compound & space group & case & method & average volume per atom [Å3/atom] \\
\hline
BiCu$_{3}$S$_{4}$ & P$\bar{4}$3m, #215 & - & HSE & 20.4 \\
BiSb3Se6 & Cm & - & SCAN+rVV10 & 28.2 \\
GaIn$_{3}$AsSb$_{3}$ & Pm, #6 & - & r²SCAN & 31.9 \\
Cu$_{2}$NiPt & I$\bar{4}$m2, #119 & - & r²SCAN+rVV10 & 12.1 \\
RbKAuAs & Ama2 & - & HSE & 32.0 \\
NbTa$_{2}$HfC$_{4}$ & Pmmm, #47 & - & GGA-PBEsol & 11.2 \\
scandium tantalate & C2/c, #15 & -1.2% biaxial strain in the (001) plane & PET-OMat-S+D3(BJ) (machine-learned potential) & 11.0 \\
SnBa$_{4}$SiTe$_{8}$ & Pm, #6 & - & r²SCAN & 39.6 \\
Al$_{2}$B$_{2}$AsBi$_{3}$ & C2, #5 & - & r²SCAN & 23.8 \\
SnAl$_{2}$MgAs$_{4}$ & I$\bar{4}$2m, #121 & - & optB86b-vdW & 25.5 \\
Al2Ge & P-3m1 & - & BEEF-vdW & 19.6 \\
potassium hexafluoroiridate(V) & R$\bar{3}$m, #166 & - & r²SCAN & 15.0 \\